Computed values

r2SCAN predicts that an O atom (bonded to 1 Ga and 2 Zn; 3.41 Å from the defect) at interstitial H (charge +1; as a hydroxyl; nearest metals Zn at 2.5 Å, Ga at 2.7 Å, In at 2.8 Å, Zn at 2.9 Å and Zn at 3.0 Å) in amorphous InGaZnO4 of low density (5.53 g/cm³) (remark: such values missed their lab check; a learned potential made the glass; the sign means little, as η is near 1) has a ¹⁷O quadrupolar coupling constant C_Q of 5.16 MHz and an asymmetry parameter of the nuclear quadrupole interaction of 0.92.